First-principles data

Mo2Pd (P21/m)
functional: GGA-PBEsol
theoretical density: 11.03 g/cc
energy relative to the most stable decomposition products: 69 meV per atom
D(EF): 0.65 per eV per atom